Calculations on Cr on Si's site in beta-Si3N4 (space group P63/m) (charge -1, spin 3/2, about Cs symmetry, nucleus: Si with 4 N at 1.70 to 1.75 Å, 3.13 Å from the atom with the most spin, mean of 2 alike) with r²SCAN on HSE06 geometries (remark: the isotropic part lacks core polarization) yield a ²⁹Si Fermi contact term of -12.1 MHz and a ²⁹Si dipolar hyperfine coupling T (A∥ = a_iso + 2T) of -0.89 MHz. Calculations on a W atom (in F5W; bonded to 5 F, and to Co of the surface) of reacted WF6 (split into F5W (on Co and Si) and F (on Si)) on bare CoSi2(111), ending in a Si-Co-Si trilayer (coverage 0.91 per nm²) with PBEsol ΔSCF on r²SCAN+rVV10 geometries (remark: its lab check passed, but had no case like this; its calibration, in a metal, may not carry over; other products may be lower; less sure for a transition metal in a compound) yield a W 4f7/2 core-level binding energy relative to E_F (calibrated against one experimental peak) of 33.64 eV.